Compound & Case & Method & Remark & Result \\
\hline
aqueous cleavage of the Si-Si bond of SiH$_3$-SiH$_3$ (a cluster model of silicon) by F⁻ & 4 additional explicit H₂O, etchant at 1 mol L⁻¹, associative reaction path & ωB97M-V/C-PCM//B3LYP-D4 & this method missed its lab check; the change with temperature is unreliable; rough, as its top isn't a saddle & log10 of the pseudo-first-order Eyring rate constant per bond in s⁻¹ at 80 °C and 1 mol/L etchant -0.2 \\
the aqueous oxidation of the Ge-H bond of GeH(SiH3)2-H (a cluster model of SiGe) by ClO⁻ & 3 further explicit waters, etchant at 1 mol/L, one-step oxidation & LC-ωPBE-D3(BJ)/SMD//B3LYP-D4 & this method missed its lab check; the change with temperature is unreliable; B3LYP-D4 and ωB97M-V disagree, so the saddle may be misplaced; only the oxidant's O transfer was searched, and its Cl transfer may be much faster; ωB97M-V's barriers for Ge and SiGe are far above those from measured etch rates & log10 of the pseudo-first-order Eyring rate constant per bond in s⁻¹ at 80 °C and 1 mol/L etchant -11.4 \\
aqueous-phase, H$_3$PO$_4$-facilitated hydrolysis of the B-N linkage in the B(NH$_2$)$_2$-NHB(NH$_2$)$_2$ cluster model of boron nitride & 3 additional explicit H₂O, etchant at 1 mol L⁻¹, associative reaction path & LC-ωPBE-D3(BJ)/SMD//B3LYP-D4 & this method missed its lab check; the change with temperature is unreliable; probably overstates the barrier, as another protonated group would leave first & log10 of the pseudo-first-order Eyring rate constant per bond in s⁻¹ at 80 °C and 1 mol/L etchant 3.5; log10 of the pseudo-first-order Eyring rate constant per bond in s⁻¹ at 160 °C and 1 mol/L etchant 5.2 \\
B-O bond breaking by aqueous HF etchant in a B(OH)$_2$-OSi(OH)$_3$ cluster model of BSG (borosilicate glass) & 4 additional explicit H₂O, etchant at 1 mol L⁻¹, associative reaction path & r2SCAN-D4/SMD//B3LYP-D4 & this method missed its lab check; the change with temperature is unreliable & log10 of the pseudo-first-order Eyring rate constant per bond in s⁻¹ at 80 °C and 1 mol/L etchant 5.3 \\
the aqueous oxidation of the Si-H bond of Si(SiH3)3-H (a cluster model of silicon) by HOCl & 3 further explicit waters, etchant at 1 mol/L, one-step oxidation & ωB97M-V/SMD//B3LYP-D4 & this method missed its lab check; the change with temperature is unreliable; only the oxidant's O transfer was searched, and its Cl transfer may be much faster & log10 of the pseudo-first-order Eyring rate constant per bond in s⁻¹ at 80 °C and 1 mol/L etchant -9.6 \\
the aqueous cleavage of the Si-O bond of SiF3-OHf(OH)3 (a cluster model of a silicate of Hf) by water & 3 further explicit waters, in pure water, associative path & r2SCAN-D4/SMD//B3LYP-D4 & this method missed its lab check; the change with temperature is unreliable; the metal has fewer neighbors than in many solids, so may react far more easily than its film; the metal may hold too few waters; forms with a further bridge, which can be much lower, were left out & decadic logarithm of the Eyring–Polanyi rate per bond in s⁻¹ at 80 °C in neat water 6.1; decadic logarithm of the Eyring–Polanyi rate per bond in s⁻¹ at 160 °C in neat water 7.2 \\
aqueous-phase rupture of the Hf–N linkage in HfF$_3$-NHHf(OH)$_3$, a molecular model of surface-oxidised hafnium nitride, by HF together with H$_3$O⁺ & 3 extra explicit H2O, [preassociated etchant] = 1 M, via initial coordination of the entering group to the metal & PBE0-D3(BJ)/SMD//B3LYP-D4 & this method missed its lab check; the change with temperature is unreliable; the metal has fewer neighbors than in many solids, so may react far more easily than its film; the metal may hold too few waters; ωB97M-V's barriers on metals are below measured ones; forms with a further bridge, which can be much lower, were left out & lg(k/s⁻¹) per bond from Eyring theory at 80 °C and c(preassociated etchant) = 1 mol/L 4.9 \\
water-induced rupture of the Si–Si bond in the model SiGe cluster SiF$_3$-Si(SiH$_3$)(GeH$_3$)$_2$ in aqueous medium & model with 3 extra explicit waters, reacting associatively in pure water & ωB97M-V/C-PCM//B3LYP-D4 & this method missed its lab check; the change with temperature is unreliable & decadic logarithm of the Eyring–Polanyi rate per bond in s⁻¹ at 80 °C in neat water -1.2; decadic logarithm of the Eyring–Polanyi rate per bond in s⁻¹ at 160 °C in neat water -0.2 \\
Si-O bond breaking by F⁻(aq) in SiO$_2$ modeled as a SiF$_3$-OSiH$_3$ cluster & 2 additional explicit H₂O, etchant at 1 mol L⁻¹, associative reaction path & PBE0-D3(BJ)/SMD//B3LYP-D4 & this method missed its lab check; the change with temperature is unreliable & log10 of the pseudo-first-order Eyring rate constant per bond in s⁻¹ at 80 °C and 1 mol/L etchant 5.5 \\
breaking of the Ge-Si bond in a cluster model of SiGe, GeH$_2$(SiH$_3$)-SiH$_3$, by HF with H$_3$O⁺ participation in the aqueous phase & 3 additional explicit solvent waters, etchant standard state 1 mol/L, etchant pieces together from the start, dissociative & LC-ωPBE-D3(BJ)/SMD//B3LYP-D4 & this method missed its lab check; the change with temperature is unreliable; ωB97M-V's barriers for Ge and SiGe are far above those from measured etch rates & lg(k/s⁻¹) per bond from Eyring theory at 80 °C and c(preassociated etchant) = 1 mol/L -16.6 \\
aqueous oxidation of the Si-Sb bond of SiH2(OH)-SbH2 (a cluster model of antimony-doped silicon) by peracetic acid with HF & one-step oxidation mechanism, with 3 additional explicit waters, etchant as a preformed complex at 1 M & PBE0-D3(BJ)/SMD//B3LYP-D4 & this method missed its lab check; the change with temperature is unreliable & lg(k/s⁻¹) per bond from Eyring theory at 80 °C and c(preassociated etchant) = 1 mol/L 1.2 \\
Si(NH$_2$)(OH)$_2$-NH$_2$ + 2 HF reaction in water (Si–N cleavage, silicon nitride cluster model) & associative reaction path, 1 M etchant as a preformed complex, 3 added explicit waters & ωB97M-V/C-PCM//B3LYP-D4 & this method missed its lab check; the change with temperature is unreliable; ωB97M-V's Si-N barriers are far below those from measured etch rates & lg(k/s⁻¹) per bond from Eyring theory at 80 °C and c(preassociated etchant) = 1 mol/L 7.0 \\
oxidation by the HO$_2$⁻ anion in water of the Ge-Si bond in a Ge(OSiH$_3$)$_3$-SiH$_3$ cluster representing SiGe with a native oxide layer & explicit solvation by 3 extra waters, 1 molar etchant, oxidation in more than one elementary step & PBE0-D3(BJ)/SMD//B3LYP-D4 & this method missed its lab check; the change with temperature is unreliable; another path, with a much lower barrier, may be taken instead; ωB97M-V's barriers for Ge and SiGe are far above those from measured etch rates & log10 of the pseudo-first-order Eyring rate constant per bond in s⁻¹ at 80 °C and 1 mol/L etchant 4.8 \\
the aqueous cleavage of the Si-O bond of SiF3-OH by H3PO4 with H3O⁺ & 3 further explicit waters, etchant at 1 mol/L, its parts already together, associative path & ωB97M-V/C-PCM//B3LYP-D4 & this method missed its lab check; the change with temperature is unreliable & lg(k/s⁻¹) per bond from Eyring theory at 80 °C and c(preassociated etchant) = 1 mol/L 0.0; lg(k/s⁻¹) per bond from Eyring theory at 160 °C and c(preassociated etchant) = 1 mol/L 0.4 \\
aqueous-phase scission of the silicon–oxygen bond in Si(OH)$_2$F-OSi(OH)$_3$ (a molecular model for SiO$_2$) by HF & 1 further explicit water, etchant at 1 mol/L, associative path & LC-ωPBE-D3(BJ)/SMD//B3LYP-D4 & this method missed its lab check; the change with temperature is unreliable & log10 of the pseudo-first-order Eyring rate constant per bond in s⁻¹ at 80 °C and 1 mol/L etchant 2.7 \\
Al-N bond breaking by HF(aq) in AlN modeled as an AlCl2(H2O)-NHAl(OH)2(H2O) cluster & 3 further explicit waters, etchant at 1 mol/L, a path on which the metal first binds the new group & LC-ωPBE-D3(BJ)/SMD//B3LYP-D4 & this method missed its lab check; the change with temperature is unreliable; the metal has fewer neighbors than in many solids, so may react far more easily than its film; the metal may hold too few waters; ωB97M-V's barriers on metals are below measured ones; forms with a further bridge, which can be much lower, were left out & log10 of the pseudo-first-order Eyring rate constant per bond in s⁻¹ at 80 °C and 1 mol/L etchant 3.4 \\
reaction of Si(OH)$_2$F-OH with water, assisted by H$_3$PO$_4$, that cleaves its Si-O bond in aqueous solution & 3 additional explicit H₂O, etchant at 1 mol L⁻¹, associative reaction path & LC-ωPBE-D3(BJ)/SMD//B3LYP-D4 & this method missed its lab check; the change with temperature is unreliable & log10 of the pseudo-first-order Eyring rate constant per bond in s⁻¹ at 80 °C and 1 mol/L etchant 2.7; log10 of the pseudo-first-order Eyring rate constant per bond in s⁻¹ at 160 °C and 1 mol/L etchant 2.4 \\
the aqueous cleavage of the Si-As bond of SiH2(OH)-AsH2 (a cluster model of arsenic-doped silicon) by NH2O⁻ & 3 further explicit waters, etchant at 1 mol/L, associative path & ωB97M-V/C-PCM//B3LYP-D4 & this method missed its lab check; the change with temperature is unreliable & log10 of the pseudo-first-order Eyring rate constant per bond in s⁻¹ at 80 °C and 1 mol/L etchant 6.9 \\
In–As bond cleavage in In(OH)$_2$(H$_2$O)-AsH$_2$ (InAs cluster model) by acetic acid in aqueous solution & microsolvated by 3 extra waters, 1 mol/L etchant, metal binds the entering ligand first & ωB97M-V/SMD//B3LYP-D4 & this method missed its lab check; the change with temperature is unreliable; the metal has fewer neighbors than in many solids, so may react far more easily than its film; the metal may hold too few waters; ωB97M-V's barriers on metals are below measured ones & log10 of the pseudo-first-order Eyring rate constant per bond in s⁻¹ at 80 °C and 1 mol/L etchant -2.6 \\
the aqueous cleavage of the Si-Si bond of SiF3-SiH3 (a cluster model of silicon) by F⁻ with NH4⁺ & 3 further explicit waters, etchant at 1 mol/L, its parts already together, associative path & PBE0-D3(BJ)/SMD//B3LYP-D4 & this method missed its lab check; the change with temperature is unreliable & lg(k/s⁻¹) per bond from Eyring theory at 80 °C and c(preassociated etchant) = 1 mol/L 0.0 \\
the aqueous cleavage of the Si-O bond of SiF3-OZr(OH)3 (a cluster model of a silicate of Zr) by acid hydrolysis with H3O⁺ & 3 further explicit waters, etchant at 1 mol/L, associative path & ωB97M-V/C-PCM//B3LYP-D4 & this method missed its lab check; the change with temperature is unreliable; the metal has fewer neighbors than in many solids, so may react far more easily than its film; the metal may hold too few waters; forms with a further bridge, which can be much lower, were left out & log10 of the pseudo-first-order Eyring rate constant per bond in s⁻¹ at 80 °C and 1 mol/L etchant 2.4; log10 of the pseudo-first-order Eyring rate constant per bond in s⁻¹ at 160 °C and 1 mol/L etchant 3.9 \\
aqueous cleavage of the Ge-O bond of GeF$_3$-OSi(OH)$_3$ (a cluster model of a silicate of Ge) by water & model with 3 extra explicit waters, reacting associatively in pure water & LC-ωPBE-D3(BJ)/SMD//B3LYP-D4 & this method missed its lab check; the change with temperature is unreliable & decadic logarithm of the Eyring–Polanyi rate per bond in s⁻¹ at 80 °C in neat water 5.5; decadic logarithm of the Eyring–Polanyi rate per bond in s⁻¹ at 160 °C in neat water 6.7 \\
HF$_2$⁻-induced Ge-H bond rupture in the Ge(GeH$_3$)$_3$-H germanium cluster, with NH$_4$⁺, in water & 3 more waters included explicitly, 1 mol dm⁻³ etchant with its components already associated, proceeds directly with no adduct & LC-ωPBE-D3(BJ)/SMD//B3LYP-D4 & this method missed its lab check; the change with temperature is unreliable; ωB97M-V's barriers for Ge and SiGe are far above those from measured etch rates & lg(k/s⁻¹) per bond from Eyring theory at 80 °C and c(preassociated etchant) = 1 mol/L -8.6 \\
the aqueous cleavage of the Ga-O bond of Ga(OH)2(H2O)-OGa(OH)2(H2O) (a cluster model of Ga2O3) by H3PO4 & 3 further explicit waters, etchant at 1 mol/L, a path on which the metal first binds the new group & PBE0-D3(BJ)/SMD//B3LYP-D4 & this method missed its lab check; the change with temperature is unreliable; the metal has fewer neighbors than in many solids, so may react far more easily than its film; the metal may hold too few waters; ωB97M-V's barriers on metals are below measured ones; forms with a further bridge, which can be much lower, were left out & log10 of the pseudo-first-order Eyring rate constant per bond in s⁻¹ at 160 °C and 1 mol/L etchant 9.3 \\
aqueous cleavage of the Si-O bond of Si(OH)3-OC2H5 (a cluster model of deposited SiO2) by water & model with 3 extra explicit waters, reacting associatively in pure water & LC-ωPBE-D3(BJ)/SMD//B3LYP-D4 & this method missed its lab check; the change with temperature is unreliable & decadic logarithm of the Eyring–Polanyi rate per bond in s⁻¹ at 80 °C in neat water -2.6; decadic logarithm of the Eyring–Polanyi rate per bond in s⁻¹ at 160 °C in neat water -1.7 \\
aqueous cleavage of the Sn-O bond of Sn(CH3)(OH)2-OSn(OH)2CH3 (a cluster model of a tin-oxo resist) by water & hydrolytic cleavage in neat water with 3 additional explicit waters & r2SCAN-D4/SMD//B3LYP-D4 & this method missed its lab check; the change with temperature is unreliable; the metal has fewer neighbors than in many solids, so may react far more easily than its film; the metal may hold too few waters; ωB97M-V's barriers on metals are below measured ones; forms with a further bridge, which can be much lower, were left out & decadic logarithm of the Eyring–Polanyi rate per bond in s⁻¹ at 80 °C in neat water 10.2; decadic logarithm of the Eyring–Polanyi rate per bond in s⁻¹ at 160 °C in neat water 10.7 \\
aqueous cleavage, by acid hydrolysis with H$_3$O⁺, of the Ti-O bond of Ti(OSiH$_3$)$_2$(OH)-OSiH$_3$ in a cluster model of titanium silicate & with 3 extra water molecules treated explicitly, 1 mol L⁻¹ etchant, via hydrolysis & r2SCAN-D4/SMD//B3LYP-D4 & this method missed its lab check; the change with temperature is unreliable; the metal has fewer neighbors than in many solids, so may react far more easily than its film; the metal may hold too few waters; ωB97M-V's barriers on metals are below measured ones; forms with a further bridge, which can be much lower, were left out & log10 of the pseudo-first-order Eyring rate constant per bond in s⁻¹ at 80 °C and 1 mol/L etchant 3.1; log10 of the pseudo-first-order Eyring rate constant per bond in s⁻¹ at 160 °C and 1 mol/L etchant 2.8 \\
the aqueous oxidation of the Si-Si bond of Si(OH)-Si at a corner of a ten-atom cage cut from silicon and capped with H, as on a (111) face (a cluster model of silicon) by H2O2 with HF & 3 further explicit waters, etchant at 1 mol/L, its parts already together, multistep oxidation & r2SCAN-D4/SMD//B3LYP-D4 & this method missed its lab check; the change with temperature is unreliable & lg(k/s⁻¹) per bond from Eyring theory at 80 °C and c(preassociated etchant) = 1 mol/L -1.0 \\
Ti–O bond cleavage in Ti(OH)$_3$-OTi(OH)$_3$ (TiO$_2$ cluster model) by acetic acid in aqueous solution & microsolvated by 3 extra waters, 1 mol/L etchant, metal binds the entering ligand first & PBE0-D3(BJ)/SMD//B3LYP-D4 & this method missed its lab check; the change with temperature is unreliable; rough, as its top isn't a saddle; B3LYP-D4 and ωB97M-V disagree, so the saddle may be misplaced; the metal has fewer neighbors than in many solids, so may react far more easily than its film; the metal may hold too few waters; ωB97M-V's barriers on metals are below measured ones; forms with a further bridge, which can be much lower, were left out & log10 of the pseudo-first-order Eyring rate constant per bond in s⁻¹ at 80 °C and 1 mol/L etchant 5.4 \\
the aqueous oxidation of the Si-H bond of SiH(SiH3)2-H (a cluster model of silicon) by HO2⁻ & 6 further explicit waters, etchant at 1 mol/L, multistep oxidation & r2SCAN-D4/SMD//B3LYP-D4 & this method missed its lab check; the change with temperature is unreliable & log10 of the pseudo-first-order Eyring rate constant per bond in s⁻¹ at 80 °C and 1 mol/L etchant 4.7 \\
Ge–Si bond cleavage in GeH(SiH$_3$)(OH)-SiH$_3$ (SiGe cluster model) by HF$_2$⁻ and NH$_4$⁺ in aqueous solution & 3 more waters included explicitly, 1 mol dm⁻³ etchant with its components already associated, proceeds directly with no adduct & LC-ωPBE-D3(BJ)/SMD//B3LYP-D4 & this method missed its lab check; the change with temperature is unreliable; ωB97M-V's barriers for Ge and SiGe are far above those from measured etch rates & lg(k/s⁻¹) per bond from Eyring theory at 80 °C and c(preassociated etchant) = 1 mol/L -10.8 \\
the aqueous cleavage of the In-O bond of In(OH)2(H2O)-OIn(OH)2(H2O) (a cluster model of In2O3) by H2O2 (keeping its O-O bond) & 3 further explicit waters, etchant at 1 mol/L, a path on which the metal first binds the new group & r2SCAN-D4/SMD//B3LYP-D4 & this method missed its lab check; the metal has fewer neighbors than in many solids, so may react far more easily than its film; the metal may hold too few waters; ωB97M-V's barriers on metals are below measured ones; forms with a further bridge, which can be much lower, were left out & log10 of the pseudo-first-order Eyring rate constant per bond in s⁻¹ at 25 °C and 1 mol/L etchant 6.3 \\